Simulation summary

Crystal & Space group & Functional & Volume per atom [Å^3/atom] \\
\hline
PbCuF6 & P-1, no. 2 & DFT-r2SCAN & 13.8 \\
chalcopyrite ZnSiAs2 & I-42d & DFT-r2SCAN & 21.5 \\
WNi2 & Immm, no. 71 & DFT-r2SCAN & 12.1 \\
Hf6Fe5Cu & Immm, no. 71 & DFT-r2SCAN & 15.7 \\